Simulation summary

Q: What does r2SCAN meta-GGA give for an O atom (bonded to 4 Zn at 1.92 to 1.98 Å) in amorphous In-Ga-Zn oxide (In:Ga:Zn = 2:1:3) (defect-free, quenched sample 7) (remark: such values missed their lab check; a learned potential made the glass; the sign means little, as η is near 1)?
A: The nuclear quadrupole coupling constant C_Q of ¹⁷O is -1.61 MHz and the quadrupolar asymmetry parameter ηQ is 0.91.

Task: estimate the r2SCAN meta-GGA result for an O atom (bonded to 2 In and 1 Ga; 3.15 Å from the defect) at an O vacancy (charge 0; the missing O was bonded to 2 In and 2 Ga; nearest metals Ga at 1.7 Å, In at 1.9 Å, Ga at 2.6 Å, In at 2.7 Å and Ga at 3.6 Å) in amorphous oxide with a metal composition of In:Ga:Zn = 2:3:1 (remark: such values missed their lab check; a learned potential made the glass).
Answer: nuclear quadrupole coupling constant C_Q of ¹⁷O 4.85 MHz and quadrupolar asymmetry parameter ηQ 0.64

Q: What does r2SCAN meta-GGA give for an O atom (bonded to 1 Ga and 3 Zn; 4.00 Å from the defect) at an O vacancy (charge +2; the missing O was bonded to 2 Ga and 2 Zn; nearest metals Ga at 2.2 Å, Zn at 2.4 Å, Zn at 2.5 Å, Ga at 2.6 Å and Ga at 3.2 Å) in amorphous ternary oxide containing gallium and zinc in a mole ratio of 1 to 1 (remark: such values missed their lab check; a learned potential made the glass)?
A: The nuclear quadrupole coupling constant C_Q of ¹⁷O is 2.64 MHz and the quadrupolar asymmetry parameter ηQ is 0.57.

Task: estimate the r2SCAN meta-GGA result for an O atom (bonded to 2 Ga and 1 Zn; to 3 Ga and 1 Zn without the defect; 3.45 Å from the defect) at interstitial H (charge -1; as a hydroxyl; nearest metals Ga at 2.5 Å, Ga at 2.5 Å, Ga at 2.7 Å, Ga at 2.9 Å and Zn at 2.9 Å) in amorphous In-Ga-Zn oxide (In:Ga:Zn = 1:4:1) (remark: such values missed their lab check; a learned potential made the glass; metals trap two of the electrons, and in HSE06 such forms are almost never as stable as charge +1; includes a lasting rearrangement of the glass).
Answer: nuclear quadrupole coupling constant C_Q of ¹⁷O 4.17 MHz and quadrupolar asymmetry parameter ηQ 0.31

Task: estimate the r2SCAN meta-GGA result for an O atom (bonded to 2 In and 2 Zn; 3.58 Å from the defect) at an O vacancy holding two H (charge 0; as two H on metals; the missing O was bonded to 1 In and 3 Zn; nearest metals Zn at 1.8 Å, In at 1.8 Å, Zn at 2.2 Å, Zn at 2.7 Å and In at 3.2 Å) in amorphous ternary oxide containing indium and zinc in a mole ratio of 1 to 2 (remark: such values missed their lab check; a learned potential made the glass).
Answer: nuclear quadrupole coupling constant C_Q of ¹⁷O -3.20 MHz and quadrupolar asymmetry parameter ηQ 0.26

Task: estimate the r2SCAN meta-GGA result for an O atom (bonded to 3 Ga at 1.81 to 1.97 Å) (the lower in coupling of 2 such) in amorphous ternary oxide containing indium and gallium in a mole ratio of 1 to 2 (melt-quench model no. 4, without defects) (remark: such values missed their lab check; a learned potential made the glass).
Answer: nuclear quadrupole coupling constant C_Q of ¹⁷O 5.31 MHz and quadrupolar asymmetry parameter ηQ 0.85

Q: What does LAK on r2SCAN geometries give for an O atom (neighbours In at 2.09 Å (which has 5 O), In at 2.11 Å (6 O), In at 2.27 Å (6 O), In at 2.40 Å (6 O); 2.71 Å from the defect) at interstitial H (charge -1; as H on metal; nearest metals Ga at 1.6 Å, In at 2.4 Å, In at 3.1 Å, In at 3.3 Å and Ga at 3.6 Å) in amorphous In-Ga oxide (In:Ga = 3:1) (remark: such values missed their lab check; a learned potential made the glass; usually not the lowest form at this charge; includes a lasting rearrangement of the glass)?
A: The nuclear quadrupole coupling constant C_Q of ¹⁷O is -1.91 MHz and the quadrupolar asymmetry parameter ηQ is 0.68.

Task: estimate the HSE06 on r2SCAN geometries result for an O atom (bonded to 4 Zn; 3.47 Å from the defect) at an O vacancy (charge +2; the missing O was bonded to 4 Zn; nearest metals Zn at 1.8 Å, Zn at 1.9 Å, Zn at 2.0 Å, Zn at 2.1 Å and Zn at 3.0 Å) in amorphous In-Zn oxide (In:Zn = 1:3) (remark: such values missed their lab check; a learned potential made the glass).
Answer: nuclear quadrupole coupling constant C_Q of ¹⁷O 2.83 MHz

Q: What does LAK on r2SCAN geometries give for an O atom (bonded to 3 In; 2.95 Å from the defect) at an O vacancy (charge 0; the missing O was bonded to 3 In; nearest metals In at 1.7 Å, In at 1.9 Å, In at 2.0 Å, In at 3.6 Å and Zn at 3.7 Å) in amorphous oxide with a metal composition of In:Ga:Zn = 3:1:1 (remark: such values missed their lab check; a learned potential made the glass)?
A: The nuclear quadrupole coupling constant C_Q of ¹⁷O is 3.22 MHz.

Task: estimate the r2SCAN meta-GGA result for an O atom (bonded to 3 Ga; 3.16 Å from the defect) at an O vacancy holding one H (charge -1; as H on metal; the missing O was bonded to 2 Ga and 2 Zn; nearest metals Zn at 1.6 Å, Ga at 1.8 Å, Ga at 2.1 Å, Zn at 2.2 Å and Ga at 3.2 Å) in amorphous Ga-Zn oxide (Ga:Zn = 5:1) (remark: such values missed their lab check; a learned potential made the glass; metals trap two of the electrons).
Answer: nuclear quadrupole coupling constant C_Q of ¹⁷O 5.00 MHz and quadrupolar asymmetry parameter ηQ 0.34

Q: What does r2SCAN meta-GGA give for an O atom (bonded to 2 Ga and 1 Zn; 3.84 Å from the defect) at an O vacancy (charge +2; the missing O was bonded to 2 In, 1 Ga and 1 Zn; nearest metals Ga at 2.1 Å, In at 2.3 Å, Zn at 2.6 Å, In at 3.1 Å and Zn at 3.3 Å) in amorphous oxide with a metal composition of In:Ga:Zn = 1:2:1 (remark: such values missed their lab check; a learned potential made the glass; the sign means little, as η is near 1)?
A: The nuclear quadrupole coupling constant C_Q of ¹⁷O is -4.79 MHz and the quadrupolar asymmetry parameter ηQ is 0.98.

Task: estimate the r2SCAN meta-GGA result for an O atom (bonded to 3 In; 3.01 Å from the defect) at an O vacancy holding one H (charge -1; as H on metal; the missing O was bonded to 1 In and 2 Ga; nearest metals In at 1.7 Å, Ga at 1.9 Å, Ga at 2.4 Å, In at 3.2 Å and Ga at 3.4 Å) in amorphous In-Ga oxide (In:Ga = 2:1) (remark: such values missed their lab check; a learned potential made the glass; it may ionize in a larger cell; metals trap two of the electrons, and in HSE06 such forms are almost never as stable as charge +1).
Answer: nuclear quadrupole coupling constant C_Q of ¹⁷O 5.75 MHz and quadrupolar asymmetry parameter ηQ 0.31

Task: estimate the r2SCAN meta-GGA result for an O atom (bonded to 1 In, 2 Ga and 1 Zn; 2.92 Å from the defect) at an O vacancy holding one H (charge +1; as H on metal; the missing O was bonded to 1 In, 1 Ga and 1 Zn; nearest metals Ga at 1.7 Å, In at 2.3 Å, Zn at 2.4 Å, In at 3.3 Å and Zn at 3.3 Å) in amorphous oxide with a metal composition of In:Ga:Zn = 2:1:2 (remark: such values missed their lab check; a learned potential made the glass).
Answer: nuclear quadrupole coupling constant C_Q of ¹⁷O 1.32 MHz and quadrupolar asymmetry parameter ηQ 0.65

Q: What does r2SCAN meta-GGA give for an O atom (bonded to 3 In at 2.04 to 2.14 Å) in amorphous In-Ga oxide (In:Ga = 1:1) (defect-free, quenched sample 5) (remark: such values missed their lab check; a learned potential made the glass)?
A: The nuclear quadrupole coupling constant C_Q of ¹⁷O is 6.52 MHz and the quadrupolar asymmetry parameter ηQ is 0.07.

Q: What does HSE06 on r2SCAN geometries give for an O atom (bonded to 3 In and 1 Ga; 2.95 Å from the defect) at an O vacancy holding two H (charge 0; as two H on metals; the missing O was bonded to 3 In and 1 Ga; nearest metals In at 2.1 Å, Ga at 2.2 Å, In at 2.4 Å, In at 2.4 Å and Ga at 3.7 Å) in amorphous oxide with a metal composition of In:Ga:Zn = 3:2:1 (remark: such values missed their lab check; a learned potential made the glass)?
A: The nuclear quadrupole coupling constant C_Q of ¹⁷O is 4.95 MHz.

Task: estimate the LAK on r2SCAN geometries result for an O atom (bonded to 2 In and 1 Zn; 3.71 Å from the defect) at an O vacancy (charge 0; the missing O was bonded to 1 In and 3 Zn; nearest metals In at 1.8 Å, Zn at 1.9 Å, Zn at 2.1 Å, Zn at 2.7 Å and Zn at 3.7 Å) in amorphous oxide with a metal composition of In:Ga:Zn = 5:1:6 (remark: such values missed their lab check; a learned potential made the glass; the sign means little, as η is near 1).
Answer: nuclear quadrupole coupling constant C_Q of ¹⁷O -4.39 MHz

Q: What does r2SCAN meta-GGA give for an O atom (bonded to 1 Ga and 3 Zn; 2.79 Å from the defect) at an O vacancy with one H 4.4 Å away (charge +1; as H on metal; the missing O was bonded to 2 Ga and 1 Zn; the metals nearest to the vacant site are Ga at 1.8 Å, Ga at 2.0 Å, Zn at 2.7 Å, Zn at 2.9 Å and Zn at 3.2 Å) in amorphous InGaZnO4 (cooled at 3 K/ps) (remark: such values missed their lab check; a learned potential made the glass)?
A: The nuclear quadrupole coupling constant C_Q of ¹⁷O is 2.54 MHz and the quadrupolar asymmetry parameter ηQ is 0.67.

Task: estimate the HSE06 on r2SCAN geometries result for an O atom (bonded to 1 In and 3 Zn; 3.43 Å from the defect) at an O vacancy holding one H (charge +1; as H on metal; the missing O was bonded to 2 In and 1 Zn; nearest metals Zn at 2.0 Å, In at 2.1 Å, In at 2.5 Å, Zn at 2.8 Å and Zn at 3.2 Å) in amorphous ternary oxide containing indium and zinc in a mole ratio of 1 to 5 (remark: such values missed their lab check; a learned potential made the glass).
Answer: nuclear quadrupole coupling constant C_Q of ¹⁷O -3.00 MHz

Task: estimate the LAK on r2SCAN geometries result for an O atom (bonded to 2 In and 2 Zn; 2.85 Å from the defect) at an O vacancy (charge 0; the missing O was bonded to 3 In and 1 Zn; nearest metals In at 2.0 Å, Zn at 2.4 Å, In at 2.5 Å, In at 2.5 Å and In at 3.0 Å) in amorphous oxide with a metal composition of In:Ga:Zn = 1:3:6 (remark: such values missed their lab check; a learned potential made the glass; it may ionize in a larger cell).
Answer: nuclear quadrupole coupling constant C_Q of ¹⁷O 2.59 MHz

Task: estimate the r2SCAN meta-GGA result for an O atom (bonded to 2 In and 2 Zn; 3.81 Å from the defect) at an O vacancy holding two H (charge +2; as one H on metal and a hydroxyl; the missing O was bonded to 4 In; nearest metals In at 2.1 Å, In at 2.3 Å, In at 2.3 Å, In at 2.7 Å and Zn at 3.7 Å) in amorphous ternary oxide containing indium and zinc in a mole ratio of 2 to 1 (remark: such values missed their lab check; a learned potential made the glass; the sign means little, as η is near 1).
Answer: nuclear quadrupole coupling constant C_Q of ¹⁷O 2.41 MHz and quadrupolar asymmetry parameter ηQ 0.97

Q: What does r2SCAN meta-GGA give for an O atom (bonded to 1 Ga and 2 Zn; 3.06 Å from the defect) at an O vacancy with one H 4.2 Å away (charge -1; as H on metal; the missing O was bonded to 4 Zn; the metals nearest to the vacant site are Zn at 1.5 Å, Zn at 1.7 Å, In at 2.1 Å, Zn at 2.7 Å and Zn at 3.3 Å) in amorphous oxide with a metal composition of In:Ga:Zn = 1:1:4 (remark: such values missed their lab check; a learned potential made the glass; it may ionize in a larger cell; metals trap two of the electrons, and in HSE06 such forms are almost never as stable as charge +1)?
A: The nuclear quadrupole coupling constant C_Q of ¹⁷O is 5.07 MHz and the quadrupolar asymmetry parameter ηQ is 0.47.

Task: estimate the r2SCAN meta-GGA result for an O atom (bonded to 3 Ga; to 2 Ga and 1 Zn without the defect; 2.77 Å from the defect) at interstitial H (charge +1; as a hydroxyl; nearest metals Ga at 2.4 Å, Ga at 2.5 Å, Zn at 2.5 Å, Ga at 2.6 Å and Ga at 3.4 Å) in amorphous ternary oxide containing gallium and zinc in a mole ratio of 2 to 1 (remark: such values missed their lab check; a learned potential made the glass; includes a lasting rearrangement of the glass).
Answer: nuclear quadrupole coupling constant C_Q of ¹⁷O 5.82 MHz and quadrupolar asymmetry parameter ηQ 0.09

Q: What does r2SCAN meta-GGA give for an O atom (bonded to 3 In; to 4 In without the defect; 3.79 Å from the defect) at an O vacancy holding two H (charge 0; as two H on metals; the missing O was bonded to 3 In; nearest metals In at 2.0 Å, In at 2.1 Å, In at 2.2 Å, In at 3.3 Å and Zn at 3.3 Å) in amorphous ternary oxide containing indium and zinc in a mole ratio of 5 to 1 (remark: such values missed their lab check; a learned potential made the glass)?
A: The nuclear quadrupole coupling constant C_Q of ¹⁷O is 4.36 MHz and the quadrupolar asymmetry parameter ηQ is 0.64.

Q: What does HSE06 on r2SCAN geometries give for an O atom (bonded to 1 Ga and 3 Zn at 1.89 to 2.46 Å) in amorphous ternary oxide containing gallium and zinc in a mole ratio of 1 to 5 (melt-quench model no. 4, without defects) (remark: such values missed their lab check; a learned potential made the glass)?
A: The nuclear quadrupole coupling constant C_Q of ¹⁷O is 4.17 MHz.